Calculations on TiTaCN (Imm2) with DFT-r2SCAN yield a resistivity ρ at 300 K of 125.1 μΩ cm.

With DFT-PBEsol, we obtain for alpha-PbO2-type GeO₂ a lowest Γ-point phonon frequency excluding acoustic modes (imaginary reported as negative) of 189.2 1/cm.

With DFT-r2SCAN, we obtain for Rh₂FeTi₃ (P4/mmm) an enthalpy of formation of -0.61 eV per atom.

With DFT-PBEsol, we obtain for Ni₂Zr₂Ca (I4/mmm) (same cell size and shape as CaZr₂Ir₂) a lowest Γ-point phonon frequency excluding acoustic modes (imaginary reported as negative) of 96.22 1/cm.